First-principles data

F-terminated α-quartz SiO2(0001) (9.7 F/nm²), etch step (*O)SiF3 + ClF3(g) → *OClF2 + SiF4(g) (ClF3 breaking the last Si-O back bond; once the site has reacted with 1 HF), 1.44 nm² cell by r²SCAN+rVV10 → vibrational zero-point correction to ΔE_ads of the unreacted molecule 0.02 eV, zero-point energy correction to the reaction energy from separated reactants to separated products 0.00 eV